First-principles data

optB88-vdW run on Ti₃SiC in No. 63 finished: density of states within about 0.2 eV of the Fermi energy = 0.643 states/eV per atom
HISS run on Mo₅Cu₂ in No. 12 finished: density of states within about 0.2 eV of the Fermi energy = 0.407 states/eV per atom
PBEsol run on Pd₅Cu₄ in No. 139, (100)-plane biaxial strain: +2%, cell clamped out of plane finished: density of states within about 0.2 eV of the Fermi energy = 0.829 states/eV per atom, strain energy per atom = 12.95 meV per atom, direction-averaged in-plane stress σ_ip (positive for tension) = 7.399 GPa
LDA run on hexagonal diplatinum silicide, under +6.75% shear between [11̄00] and [0001] finished: density of states within about 0.2 eV of the Fermi energy = 0.215 states/eV per atom
r²SCAN run on NiAu₃In in No. 107, 20 GPa finished: density of states within about 0.2 eV of the Fermi energy = 0.420 states/eV per atom
PBEsol run on titanium sesquisulfide (Ti₂S₃) in No. 148, +3% [112̄0] uniaxial strain finished: density of states within about 0.2 eV of the Fermi energy = 0.593 states/eV per atom, strain energy per atom = 6.761 meV per atom, applied uniaxial stress (σ > 0 for tension) = 4.079 GPa
PBEsol run on Pt3S4 in R-3m, at 1 GPa finished: density of states within about 0.2 eV of the Fermi energy = 0.313 states/eV per atom
optB88-vdW run on HfZrI₄Cl₂ in No. 5, +1% isotropic strain within the (001) plane (remark: doubtful) finished: density of states within about 0.2 eV of the Fermi energy = 0.501 states/eV per atom
r²SCAN run on V₆MoFe in No. 123, +2.4% isotropic strain within the (001) plane finished: density of states within about 0.2 eV of the Fermi energy = 1.029 states/eV per atom, direction-averaged in-plane stress σ_ip (positive for tension) = 8.100 GPa
LDA run on Pb₂Cr₃As₂O₂ in No. 119, (001)-plane biaxial strain: -3%, cell clamped out of plane finished: density of states within about 0.2 eV of the Fermi energy = 0.749 states/eV per atom, spin polarization around the Fermi energy = 34.44 %, maximum local spin moment = 2.838 Bohr magnetons
HSE12s run on Ru₇Al₃ in No. 12 finished: density of states within about 0.2 eV of the Fermi energy = 0.374 states/eV per atom
LDA run on TaSiCSn in Pmm2, on the lattice of PbSiCSn (remark: doubtful) finished: density of states within about 0.2 eV of the Fermi energy = 0.882 states/eV per atom
r²SCAN run on Zr₂Ta₂NbNi in No. 12 (remark: doubtful: the average over energy may be far from the value at the Fermi level itself, and can even change the other way) finished: density of states within about 0.2 eV of the Fermi energy = 0.912 states/eV per atom
PBEsol run on MgScAl₆ in No. 123, -0.5% isotropic strain within the (001) plane finished: density of states within about 0.2 eV of the Fermi energy = 0.396 states/eV per atom, strain energy per atom = 0.402 meV per atom, direction-averaged in-plane stress σ_ip (positive for tension) = -0.876 GPa
r2SCAN+rVV10 run on In2O in P-3m1 finished: density of states within about 0.2 eV of the Fermi energy = 0.184 states/eV per atom, mean magnitude of the group velocity on the Fermi surface = 6.858 10⁵ m/s
r²SCAN run on Y₂Ni₄In₃ in No. 164 finished: density of states within about 0.2 eV of the Fermi energy = 0.597 states/eV per atom
r²SCAN run on NbTa₂Fe₃ in No. 123 finished: density of states within about 0.2 eV of the Fermi energy = 0.689 states/eV per atom, spin polarization around the Fermi energy = 57.09 %, maximum local spin moment = 1.697 Bohr magnetons, local orbital moment on the most magnetic species = 0.028 Bohr magnetons
HISS run on Sc₃Cu₄ in No. 139 finished: density of states within about 0.2 eV of the Fermi energy = 0.346 states/eV per atom, spin polarization around the Fermi energy = 17.09 %, maximum local spin moment = 0.307 Bohr magnetons
PBEsol run on ZrSnMoO₆ in No. 8 finished: density of states within about 0.2 eV of the Fermi energy = 0.202 states/eV per atom, spin polarization around the Fermi energy = 55.92 %, maximum local spin moment = 1.534 Bohr magnetons
LDA run on Cu₂Co₂In₃Sn in No. 25 finished: density of states within about 0.2 eV of the Fermi energy = 0.835 states/eV per atom, spin polarization around the Fermi energy = -43.86 %, maximum local spin moment = 1.018 Bohr magnetons
r²SCAN run on Cr₃Pt₄ in No. 139 finished: density of states within about 0.2 eV of the Fermi energy = 1.038 states/eV per atom
PBEsol run on RuPb₂ in No. 123 finished: density of states within about 0.2 eV of the Fermi energy = 0.623 states/eV per atom, mean magnitude of the group velocity on the Fermi surface = 3.568 10⁵ m/s, G_VRH = 15.69 GPa, isotropic Young's modulus in the Voigt–Reuss–Hill (VRH) scheme = 43.85 GPa, C11 = 138.0 GPa, C12 = 61.75 GPa
PBEsol+SOC run on Mn₂FeNi₂CoAl₂ in No. 115 finished: density of states within about 0.2 eV of the Fermi energy = 0.573 states/eV per atom, maximum local spin moment = 2.910 Bohr magnetons, largest orbital moment magnitude on any atom = 0.037 Bohr magnetons
OFR2 run on Au₆Ga in No. 148 finished: density of states within about 0.2 eV of the Fermi energy = 0.292 states/eV per atom